DFT results

- Ag at an Ta site in a-Ru$_{37}$Ta$_{37}$N$_{26}$, averaged over sites: DFT-r2SCAN (remark: not checked against measurements; a learned potential made the glass; some hops differ from the host atom's; only 2 sites gave a value; sites were chosen for an easy hop of the host's atom) binding energy with an adjacent tantalum vacancy, positive when binding is favorable -0.39 eV, excess activation energy of vacancy-mediated hopping over Ta's own (hop barrier difference less vacancy binding) -0.80 eV
- reaction Ru(PhEt)(chd)* + O* → Ru(chd)* + cyclo[C(CH2CH3)(O)CHCHCHCHCH]* on Ru(0001), PhEt: ethylbenzene, chd: 1,3-cyclohexadiene: RPBE//rev-vdW-DF2 (remark: this method puts whole depositions too far uphill) ΔE$_{rxn}$ (species adsorbed separately) -0.88 eV
- solid Zn(tmeda)(C3F5O2)(Et) (C3F5O2 has SMILES O=C([O-])C(F)(F)C(F)(F)F), molecular crystal, space group P21/c, Z = 4 in the primitive cell: rev-vdW-DF2 nearest Zn–C distance between neighboring molecules 4.16 Å
- amorphous gallium zinc oxide with an atomic Ga:Zn ratio of 1:2, O atom (bonded to 4 Zn; 3.24 Å from the defect) at an O vacancy (charge 0; the missing O was bonded to 1 Ga and 3 Zn; nearest metals Zn at 1.5 Å, Ga at 1.7 Å, Zn at 2.0 Å, Zn at 3.1 Å and Zn at 3.2 Å): HSE06 on r2SCAN geometries (remark: such values missed their lab check; a learned potential made the glass) ¹⁷O quadrupolar coupling constant C_Q 1.97 MHz